tetragonal Ti4Zn [I4/mmm] was studied in SevenNet-l3i5 (machine-learned potential) (remark: without LO-TO splitting), where its maximum zone-center phonon frequency (no LO-TO splitting) equals 200 cm⁻¹.
Within DFT-r2SCAN, Y2Co2Te [P-6m2] is found to have a net magnetic moment μ of 0.49 Bohr magnetons per atom.
rhombohedral LaAgO3 [R-3c] was studied in DFT-HSE06, where its density of states within about 0.2 eV of the Fermi energy equals 0.124 states/eV per atom.
Within DFT-r2SCAN, orthorhombic SrCd2O3 [Cmmm] (fixed SrCu2O3 cell) (remark: without LO-TO splitting) is found to have a maximum zone-center phonon frequency (no LO-TO splitting) of 839 cm⁻¹.